CuIn [No. 221] (cell parameters taken from AgIn) was studied in PBE+D3, where its electronic density of states near the Fermi level (within about 0.2 eV) equals 0.448 states/eV per atom and its mean carrier speed at the Fermi energy equals 11.15 10⁵ m/s.
NiCuSn3 [No. 156] was studied in WC, where its electronic density of states near the Fermi level (within about 0.2 eV) equals 0.494 states/eV per atom.
Within PBEsol, rock-salt HgS [No. 225] is found to have an electronic density of states near the Fermi level (within about 0.2 eV) of 0.456 states/eV per atom and a mean carrier speed at the Fermi energy of 5.735 10⁵ m/s.
Within PBE, Mg2PtPd [No. 225] (uniaxial strain ε = -1% along [111]) is found to have an electronic density of states near the Fermi level (within about 0.2 eV) of 0.371 states/eV per atom, a mean carrier speed at the Fermi energy of 7.644 10⁵ m/s, an E(ε) − E(0) of 0.946 meV/atom and a σ_uniaxial (tensile > 0) of -1.831 GPa.
Within LDA, Ga3Li [No. 221] is found to have an electronic density of states near the Fermi level (within about 0.2 eV) of 0.331 states/eV per atom.
Within revPBE, MgPb [No. 51] (+1.5% (001) biaxial strain) (remark: doubtful) is found to have an electronic density of states near the Fermi level (within about 0.2 eV) of 0.403 states/eV per atom.
Ta3W2Al5 [No. 123] (cell parameters taken from Ta3W2Ru5) was studied in PBE, where its electronic density of states near the Fermi level (within about 0.2 eV) equals 0.813 states/eV per atom.
Within revTPSS, Hg2O [No. 224] (external pressure of 2 GPa) (remark: doubtful) is found to have an electronic density of states near the Fermi level (within about 0.2 eV) of 0.210 states/eV per atom.
rock-salt ZrC [No. 225] (uniaxial strain ε = +4.5% along [001]) was studied in LDA, where its electronic density of states near the Fermi level (within about 0.2 eV) equals 0.151 states/eV per atom, its mean carrier speed at the Fermi energy equals 5.562 10⁵ m/s, its E(ε) − E(0) equals 32.96 meV/atom and its σ_uniaxial (tensile > 0) equals 17.59 GPa.
Within PBE, Ti2V2Si3Ge [No. 6] (uniaxial strain ε = -2.4% along [100]) is found to have an electronic density of states near the Fermi level (within about 0.2 eV) of 0.723 states/eV per atom, an E(ε) − E(0) of 6.982 meV/atom and a σ_uniaxial (tensile > 0) of -6.476 GPa.
Within PBE, NbO [No. 221] (-2% (001) biaxial strain) is found to have an electronic density of states near the Fermi level (within about 0.2 eV) of 0.396 states/eV per atom, an E(ε) − E(0) of 20.76 meV/atom and a mean in-plane stress (negative in compression) of -13.25 GPa.
P2OTe2 [No. 129] was studied in r²SCAN+rVV10 (remark: doubtful), where its electronic density of states near the Fermi level (within about 0.2 eV) equals 0.144 states/eV per atom.
HgCdSeTe [No. 38] (cell parameters taken from HgZnSeTe) was studied in PBEsol, where its electronic density of states near the Fermi level (within about 0.2 eV) equals 0.247 states/eV per atom and its mean carrier speed at the Fermi energy equals 6.807 10⁵ m/s.
Within WC, Sb2AlP3 [No. 156] is found to have an electronic density of states near the Fermi level (within about 0.2 eV) of 0.191 states/eV per atom.
NiCoPtAl3 [P4mm] was studied in PBE, where its electronic density of states near the Fermi level (within about 0.2 eV) equals 0.491 states/eV per atom.
Within PW91, GeV2C2Sn [No. 156] is found to have an electronic density of states near the Fermi level (within about 0.2 eV) of 0.877 states/eV per atom.
Within PBEsol, LuAu2In [No. 225] (-3% (001) biaxial strain) is found to have an electronic density of states near the Fermi level (within about 0.2 eV) of 0.379 states/eV per atom and a mean carrier speed at the Fermi energy of 8.629 10⁵ m/s.
Cu2HN [R3m] was studied in optB88-vdW, where its electronic density of states near the Fermi level (within about 0.2 eV) equals 0.150 states/eV per atom and its mean carrier speed at the Fermi energy equals 2.056 10⁵ m/s.
Experimentally, Mn3GaN (Pm-3m) has an ordered moment of 2.34 μB (cubic, for Mn, 4.2 K). Within PBEsol, Mn3GaN [No. 221] is found to have an electronic density of states near the Fermi level (within about 0.2 eV) of 0.675 states/eV per atom, a spin polarisation in the vicinity of the Fermi level of -30.51 % and a largest local magnetic moment (spin contribution) of 0.881 μ_B.
Within LDA, W3GeSi5 [Imm2] (remark: doubtful) is found to have an electronic density of states near the Fermi level (within about 0.2 eV) of 0.115 states/eV per atom.
Within LDA, CoPtPd2Si4 [No. 6] (uniaxial strain ε = -1% along [010]) is found to have an electronic density of states near the Fermi level (within about 0.2 eV) of 0.277 states/eV per atom.
ScTiN2 [No. 123] was studied in rSCAN, where its electronic density of states near the Fermi level (within about 0.2 eV) equals 0.279 states/eV per atom and its mean carrier speed at the Fermi energy equals 6.748 10⁵ m/s.
AgAl [No. 187] (+0.8% (0001) biaxial strain) was studied in PBE, where its electronic density of states near the Fermi level (within about 0.2 eV) equals 0.257 states/eV per atom, its mean carrier speed at the Fermi energy equals 9.877 10⁵ m/s, its E(ε) − E(0) equals 1.166 meV/atom and its mean in-plane stress (negative in compression) equals 1.303 GPa.
In3Sb [No. 25] (-1.2% (100) biaxial strain) was studied in PBE (remark: doubtful), where its electronic density of states near the Fermi level (within about 0.2 eV) equals 0.468 states/eV per atom, its mean carrier speed at the Fermi energy equals 7.368 10⁵ m/s and its E(ε) − E(0) equals 1.929 meV/atom.
Within LDA, CoBN2 [No. 164] (external pressure of 8 GPa) is found to have an electronic density of states near the Fermi level (within about 0.2 eV) of 0.327 states/eV per atom.
IrTe2 [P-3m1] was studied in rev-vdW-DF2, where its electronic density of states near the Fermi level (within about 0.2 eV) equals 0.665 states/eV per atom and its mean carrier speed at the Fermi energy equals 5.024 10⁵ m/s.
LaNbC2 [No. 123] (cell parameters taken from ScNbC2) was studied in PBEsol, where its electronic density of states near the Fermi level (within about 0.2 eV) equals 0.279 states/eV per atom and its mean carrier speed at the Fermi energy equals 5.388 10⁵ m/s.
Within LDA, ZrVSi2 [No. 31] is found to have an electronic density of states near the Fermi level (within about 0.2 eV) of 0.661 states/eV per atom.
Within PBEsol, ZnSn2CuO4 [No. 99] is found to have an electronic density of states near the Fermi level (within about 0.2 eV) of 0.417 states/eV per atom and a largest local magnetic moment (spin contribution) of 0.000 μ_B.
Mo2Co [No. 225] (external pressure of 4 GPa) was studied in rev-vdW-DF2, where its electronic density of states near the Fermi level (within about 0.2 eV) equals 1.284 states/eV per atom.
A freestanding sheet of MoSeTe (strained +4.5% along both in-plane axes) was studied in WC (remark: doubtful), where its electronic density of states near the Fermi level (within about 0.2 eV) equals 0.293 states/eV per atom.
Within PBE, ZrSSe [No. 160] (cell parameters taken from MoSSe) is found to have an electronic density of states near the Fermi level (within about 0.2 eV) of 0.716 states/eV per atom and a mean carrier speed at the Fermi energy of 2.487 10⁵ m/s.